Calculated properties

According to r2SCAN molecular dynamics, the recoil ejection of HfF from the surface of rearranged form of amorphous HfO2 with F, then modified (O replaced by 2 F: 3.3 per nm²) (outward normal recoil of the entire HfF group, E = 15.9 eV (6 Hf-F bonds to the substrate, Hf depth 1.82 Å from the topmost atom), 1.19 nm² lateral cell, 0 K, 1 trajectory, ejected fragment = kicked atoms + ligands carried along − any that split off) (remark: may be off, as the trajectory didn't conserve energy well; a learned potential made the glass) has a kinetic energy of the departing fragment along the normal (at 14.51 fs) of 14.32 eV, a kinetic energy of the departing fragment along the normal (at 26.91 fs) of 11.49 eV, a kinetic energy of the departing fragment along the normal (at 43.34 fs) of 7.56 eV, a kinetic energy of the departing fragment along the normal (at 65.4 fs) of 4.61 eV, a kinetic energy of the departing fragment along the normal (at 89.78 fs) of 4.09 eV and a kinetic energy of the departing fragment along the normal (at 115.8 fs) of 3.39 eV.
According to LAK on r2SCAN geometries, Pb-substituted β-Ga2O3 (C2/m, Pb on Ga sites, Pb/(Pb+Ga) = 4.17 at.%, 1.6×10²¹ cm⁻³) (periodic neutral impurity centers of C_1h symmetry, 6 O in the first coordination shell, pristine r2SCAN lattice vectors, non-SOC calculation) (remark: not checked against measurements; another form is close in energy, and other methods may prefer it) has a magnetic moment per dopant of 1 μB, a magnetic moment on Pb of 0.37 μB and a magnetic moment on Pb's neighbors of 0.60 μB.
According to r2SCAN+rVV10//rev-vdW-DF2, SiH2I2* → SiHI2* + H* over Si-terminated Mo3Si(110) in the presence of 3.0 CO per nm² (cell cross-section 1.35 nm^2) (remark: the same calculation in rev-vdW-DF2 missed its lab check on clean surfaces' barriers; it may split as it lands) has an activation barrier from the adsorbed reactant of 0.15 eV.
According to PBE0-D3(BJ)//ωB97X-D3(BJ), the gas-phase dissociation Sn(OH)(iPr-amd) → Sn(iPr-amd) + OH (iPr-amd: N,N'-diisopropylacetamidinato) (remark: not checked against measurements) has a bond dissociation energy at 0 K of 3.77 eV.
At the r2SCAN+rVV10 level, a gain peak (mostly the O-H stretch of OH bonded to Si; the lower in wavenumber of 2 such) in the infrared difference spectrum (after less before, reacting groups only, field normal to the surface, 20 cm-1 line width) of the step O-HfCl3* + Me2NNH2 → O-HfCl2(NHNMe2)* + HCl (earlier: HfCl4 binds at O-H and loses Cl as HCl) on α-cristobalite SiO2(101) with 4.9 single silanols per nm² (1.6 nm² cell) (remark: not checked against measurements; the product may have lower forms) shows an infrared intensity gained (per cell, as that of one line of the same height) of 22 km/mol.
At the HSE06-D3(BJ)//r2SCAN+rVV10 level, the reaction AlBr2* + F* + SiBr4(g) → AlBr3* + SiFBr3(g) at a top Al atom (originally bonded to 5 F) on (11-20) facet of α-AlF3 (1.39 nm^2 surface supercell) (remark: not checked against measurements; a state may be metastable) shows a reaction energy of the ligand's uptake of 0.03 eV.
According to r²SCAN, Al on Zn's site with added H near the interface of amorphous Al2O3 on ZnO(11-20) (2.3 Å deep in ZnO, measured from interface 1) (remark: one site in one model; not checked against measurements) has a binding energy (positive if bound) relative to interstitial H 5.5 Å into the ZnO (Fermi level at the VBM of ZnO) of 0.41 eV, a binding energy (positive if bound) relative to interstitial H 5.5 Å into the ZnO (Fermi level at mid-gap of ZnO) of 0.41 eV and a binding energy (positive if bound) relative to interstitial H 5.5 Å into the ZnO (Fermi level at the CBM of ZnO) of 0.41 eV.
At the DD-r2SCAN level, Li on Ga's site next to S on O's site in beta-Ga2O3 (C2/m) (in its lowest form at each charge) (remark: not checked against measurements) shows a relaxation volume (charge +2, Fermi level at the valence band top) of 12.1 Å³, a relaxation volume (charge +2, Fermi level at the conduction band bottom) of 26.5 Å³, a slope of the formation energy with tensile biaxial strain in the (001) plane (charge +2, Fermi level at the valence band top) of -18 meV/% and a slope of the formation energy with tensile strain under uniaxial stress along [100] (charge +2, Fermi level at the valence band top) of 83 meV/%.
At the r²SCAN level, interstitial H in amorphous In-Sn-Zn oxide (In:Sn:Zn = 1:1:1) (charge -1, with H bonded to Zn at 1.64 Å, In at 1.85 Å, and 2.83 Å from the nearest O) (remark: a learned potential made the glass; this method's wavenumbers just missed their lab check) shows a highest harmonic wavenumber of H of 1688 cm-1 and a Bader charge of H of -0.42 e.
According to HSE06 on r2SCAN geometries, an O atom (bonded to 1 Ga and 3 Zn; 3.61 Å from the defect) at interstitial H (charge +1; as a hydroxyl; nearest metals Zn at 2.4 Å, Zn at 2.5 Å, Ga at 2.6 Å, Zn at 2.7 Å and Ga at 3.4 Å) in amorphous Ga-Zn mixed oxide with a molar Ga-to-Zn ratio of 1:2 (remark: such values missed their lab check; a learned potential made the glass; includes a lasting rearrangement of the glass; the sign means little, as η is near 1) has a quadrupole coupling C_Q of ¹⁷O of 2.48 MHz.
At the r²SCAN level, an O atom (bonded to 3 Ga; 3.12 Å from the defect) at interstitial H (charge +1; as a hydroxyl; nearest metals Ga at 2.5 Å, Ga at 2.7 Å, Ga at 2.7 Å, In at 2.7 Å and Ga at 3.3 Å) in amorphous In-Ga oxide (In:Ga = 1:2) (remark: not checked against measurements; a learned potential made the glass; without the cell's charged background, about 0.2 eV higher per unit of positive charge; with the core hole its sign may differ) shows an initial-state O 1s binding-energy shift (relative to its element's mean in the defect-free film) of 0.52 eV and an initial-state O 1s binding-energy shift (relative to the same atom without the defect) of -0.07 eV.
At the harmonic transition-state theory on RPBE//rev-vdW-DF2 level, the reaction cyclo[CH(SiCl)CHCHCHCH]* → cyclo[CH(Si)CHCHCHCH]* + Cl* on Si-terminated Mo5Si3(110) shows a log10 of the forward rate constant in s⁻¹ (200 °C) of 1.7, a log10 of the forward rate constant in s⁻¹ (300 °C) of 3.6, a log10 of the forward rate constant in s⁻¹ (400 °C) of 4.9 and a log10 of the backward rate constant in s⁻¹ (300 °C, per site at unit coverages) of 2.8.
According to HSE06, a gallium–nitrogen defect pair (Ga_As–N_As) in cubic gallium arsenide (charge 0, spin 1, about Cs symmetry, nucleus: As with 4 Ga at 2.45 to 2.52 Å, 3.91 Å from the atom with the most spin, mean of 2 alike) (remark: the ground state is unsure) has a quadrupole coupling eQVzz/h of ⁷⁵As of 26.3 MHz, a field-gradient asymmetry η of 0.69, a net spin on the atom (in its Voronoi cell) of 0.058 electrons, a net s spin on the atom (in its PAW sphere) of 0.002 electrons, a net p spin on the atom (in its PAW sphere) of 0.029 electrons and a net d spin on the atom (in its PAW sphere) of 0.001 electrons.
At the r²SCAN level, Al on Si's site in ZrSiO4 (I41/amd) (net spin 1 μB at charge 0 and 0 μB at charge -1) (remark: the same atoms are lower as another defect; such values missed their lab check) shows an effective phonon energy (charge 0, along the 0/-1 configuration coordinate) of 31 meV, a relaxation energy (charge -1, from the geometry of charge 0) of 0.40 eV, a Huang Rhys factor (charge -1, from the geometry of charge 0) of 5.5, an effective phonon energy (charge -1, along the 0/-1 configuration coordinate) of 42 meV and an emission width at 0 K (electron capture at charge 0) of 0.43 eV.
According to r2SCAN+rVV10, the band of the umbrella of CH3 bonded to Ga (one mode per cell) at the reacting site before the step AlMe2* → AlMe* + Me* (earlier: AlMe3 monomer dissociates at its bond to Me) on bare a-InGaZnO4 (amorphous InGaZnO4) surface (supercell cross-section 1.2 nm²) (remark: not checked against measurements; one small patch, and a learned potential made the glass) has an infrared intensity (per cell, field normal to the surface) of 1.5 km/mol.
At the r²SCAN level, cobalt aluminide (Pm-3m) (under uniaxial tension along [100], all other stress components relaxed) (remark: run without spin, though a magnetic state lies lower at the highest stress; past the first instability in r2SCAN) shows a transverse strain (along [010], at 42.5% tensile strain) of -9.8 %, a transverse strain (along [010], at 45% tensile strain) of -10.1 %, a transverse strain (along [010], at 47.5% tensile strain) of -10.3 %, a transverse strain (along [010], at 50% tensile strain) of -10.5 %, a transverse strain (along [010], at 52.5% tensile strain) of -10.7 % and a transverse strain (along [010], at 55% tensile strain) of -10.8 %.
According to HSE06, an aluminum–fluorine defect pair (Al_Ga–F_i) in hexagonal gallium nitride (charge 0, spin 1/2, about Cs symmetry, nucleus: N with 3 Ga at 1.88 to 1.94 Å and 1 F at 2.10 Å, with the most spin) (remark: this charge is never the stable one) has a net p spin on the atom (in its PAW sphere) of 0.543 electrons.
At the one-shot HSE06 on r2SCAN+rVV10 orbitals and geometries level, a free-standing HfO2 slab (parent phase: monoclinic P21/c, orientation: (-111), cation layers: 6) (2 H2O per side, doping 2 La_Hf and 1 V_O per 44 Å² cell, dopants far from both faces in the middle layers) (remark: not checked against measurements) shows a solution energy (taking up hexagonal La2O3 and giving off monoclinic HfO2) of 1.061 eV per La.
At the LAK ΔSCF on r2SCAN geometries level, an O atom (neighbours Ga at 1.94 Å (which has 4 O), In at 2.10 Å (5 O), In at 2.16 Å (6 O); 1.68 Å from the defect) at an O vacancy (charge +2; the missing O was bonded to 4 In; nearest metals In at 2.3 Å, In at 2.4 Å, In at 2.4 Å, Zn at 2.8 Å and In at 3.3 Å) in amorphous InGaZnO_x (In/Ga/Zn molar ratio 1/1/2) (remark: not checked against measurements; a learned potential made the glass; includes a lasting rearrangement of the glass; without the cell's charged background, about 0.2 eV higher per unit of positive charge) shows a core-level O 1s binding-energy shift (relative to its element's mean in the defect-free film) of 0.00 eV.
According to r2SCAN+rVV10, the band of the skeletal bend at CH bonded to two C and N (mixed with the skeletal bend at N bonded to two C and Ru; rock of CH3 bonded to C; the 3rd highest in wavenumber of 3 such; one mode per cell) at the reacting site after the step SiH3(NiPr2) → SiH3* + NiPr2* on bare (0001)-oriented Ru (supercell cross-section 1.0 nm²) (remark: the product may have lower forms) has a share of the named motion in the band of 45 %.
At the r2SCAN+rVV10 level, the removal of one surface atom as Co(g) on 12.8 Br atoms nm⁻² on initially bare CoSi2(111) ending in a Si-Co-Si trilayer (1.10 nm^2 surface supercell) (remark: not checked against measurements; a rebuilt layer, which a real surface needn't reach; an upper bound) shows a removal energy (at the easiest site found, with any ligands taken from the surface) of 6.13 eV.
At the rev-vdW-DF2 level, the reaction CH3OH* → CH3* + OH* on Rh(111) precovered with 11.9 O per nm² (1.01 nm² cell) (remark: not checked against measurements) shows a reaction energy (each species adsorbed separately) of 1.00 eV.
At the r²SCAN level, 1.56 at.% Mn-substituted Ge (Fd-3m, impurity density 6.8×10²⁰ cm⁻³) (neutral dopants in a periodic supercell, undoped r2SCAN lattice parameters, without SOC, CBM taken at L) (remark: not checked against measurements; its carriers are neither clearly free nor bound) shows an energy of the conduction valley at Γ relative to the band edge (undoped host) of -0.061 eV, a change on doping in the energy of the conduction valley at Γ relative to the band edge of 0.017 eV, an energy of the conduction valley at 0.81 of the way from Γ to X relative to the band edge (undoped host) of 0.346 eV and a change on doping in the energy of the conduction valley at 0.81 of the way from Γ to X relative to the band edge of -0.066 eV.
According to DD-r2SCAN, a lanthanum–vacancy defect pair (La_Al–V_O) in alpha-alumina (M_tot = 1 μ_B at q = -1, M_tot = 0 μ_B at q = -2) (remark: the spin is unsure; a lower electronic state was found; such values missed their lab check) has a relaxation energy (charge -1, from the geometry of charge -2) of 1.24 eV, a Huang Rhys factor (charge -1, from the geometry of charge -2) of 21, an effective phonon energy (charge -1, along the -1/-2 configuration coordinate) of 48 meV, a relaxation energy (charge -2, from the geometry of charge -1) of 1.18 eV, a Huang Rhys factor (charge -2, from the geometry of charge -1) of 21 and an effective phonon energy (charge -2, along the -1/-2 configuration coordinate) of 44 meV.